Crystal & Symmetry & Method & Result \\
\hline
Ca2AgGa6Sn & P-4m2 & DFT-r2SCAN & Vzz(Sn) -7.63 ×10²¹ V/m²; (Vxx − Vyy)/Vzz at the Sn site 0.00 \\
La3IrPd2 & Cmmm & DFT-r2SCAN & minimum lanthanum–iridium bond distance d_min 2.99 Å; minimum lanthanum–palladium bond distance d_min 3.12 Å \\
AgCu2PuCl8 & P-1 & r2SCAN+rVV10 & magnetic moment at the Ag site -0.06 Bohr magnetons; magnetic moment at the Cu site -0.35 Bohr magnetons; magnetic moment at the Pu site 3.94 Bohr magnetons \\
Tb2OS2 & P2_1/c & r2SCAN shifted to the HSE06 gap & n(0) 2.37; optical dielectric constant 5.63; real part of the complex refractive index at 589 nm 2.47; long-wavelength birefringence 0.069; refractive-index anisotropy at 589 nm 0.080; Abbe value 18 \\